{"compound": "trigonal CdMgSSe", "space_group": "P3m1", "system": "(0001) biaxial strain, ε = -1.5%", "method": "DFT-PBEsol", "remark": "without LO-TO splitting", "highest optical phonon frequency at Γ [cm^-1]": 323}
{"compound": "cubic AuPdScSn", "space_group": "F-43m", "method": "HSE12s+SOC", "calculated bandgap [eV]": 0.00}
{"compound": "tetragonal PtTa₂", "space_group": "P4/nmm", "method": "DFT (r2SCAN)", "length of lattice vector a [Å]": 3.358, "lattice constant c [Å]": 9.124, "crystal density [g/cc]": 17.98, "⟨dNN⟩ [Å]": 2.737, "mean interatomic distance between tantalum and its 14 nearest neighbouring atoms [Å]": 3.022}
{"compound": "tetragonal Al₅Rh₄Ru", "space_group": "P4/mmm", "method": "DFT-PBEsol", "density of states within about 0.2 eV of the Fermi energy [states/eV per atom]": 0.236, "shear modulus (VRH average) [GPa]": 119.6, "E_Hill [GPa]": 302.5, "stiffness matrix element C11 [GPa]": 365.4, "stiffness matrix element C12 [GPa]": 140.8, "stiffness matrix element C13 [GPa]": 134.2}
{"compound": "tetragonal LiO₄RbW", "space_group": "I-4", "system": "-2.4% uniaxial strain parallel to [001]", "method": "r2SCAN0", "calculated bandgap [eV]": 7.66}
{"compound": "magnesium aluminate spinel", "system": "-4.5% strain along the [111] axis, no transverse cell relaxation", "method": "DFT-PBEsol", "calculated direct gap Eg,dir [eV]": 5.365}
{"compound": "tetragonal CuPdSnZn", "space_group": "I-4m2", "method": "DFT (LDA)", "cell volume per atom [A^3/atom]": 14.6}
{"compound": "tetragonal IrNiSnTi", "space_group": "I-4m2", "method": "SevenNet-0 (machine-learned potential)", "stiffness matrix element C11 [GPa]": 177.0, "stiffness matrix element C12 [GPa]": 124.2, "stiffness matrix element C13 [GPa]": 161.2, "stiffness matrix element C33 [GPa]": 207.7, "stiffness matrix element C44 [GPa]": 33.12}
{"compound": "tetragonal Pd₃V", "space_group": "P4/mmm", "method": "hybrid DFT (HSE06)", "calculated bandgap [eV]": 0.00}
{"compound": "orthorhombic AsKNa₂", "space_group": "Pmmn", "method": "DFT (r2SCAN)", "cell volume per atom [A^3/atom]": 29.7}
{"compound": "Ga2TeS2", "space_group": "I41md", "method": "hybrid DFT (HSE06)", "remark": "doubtful: it includes the strain energy of another functional's geometry", "alloy formation enthalpy from the I41md parent compounds Ga₂S₃ and Ga₂Te₃ [meV atom⁻¹]": -26.12}
{"compound": "Cd2Zn2S3Te", "space_group": "R3m", "method": "Stillinger-Weber (force field)", "lowest q = 0 optical phonon frequency ν_opt (minus sign if imaginary) [cm^-1]": 48.90}
{"compound": "trigonal CdPbSeTe", "space_group": "P3m1", "method": "rVV10", "cell volume per atom [A^3/atom]": 34.9}
{"compound": "trigonal CaMg₂Sb₂", "space_group": "P-3m1", "method": "DFT (r2SCAN)", "calculated bandgap [eV]": 1.19}
{"compound": "Mg3Pt6Co2Ni", "space_group": "C2/m", "method": "DFT (r2SCAN)", "crystal density [g/cc]": 13.74, "⟨dNN⟩ [Å]": 2.651, "length of lattice vector a [Å]": 8.072, "unit-cell parameter b [Å]": 7.224, "lattice constant c [Å]": 6.217, "conventional unit-cell parameter β [°]": 108.8}
{"compound": "rhombohedral O₆Sc₂TiZn", "space_group": "R-3", "method": "DFT (r2SCAN)", "remark": "without LO-TO splitting", "highest optical phonon frequency at Γ [cm^-1]": 712}